Calculated properties

Y-Sn-Bi compound Y8Sn5Bi (I-4, no. 82), neutral H in an interstitial position (H_i), 28 atoms per supercell
functional: HSE06 hybrid DFT
density of states within about 0.4 eV of the Fermi level: 0.502 states/eV per atom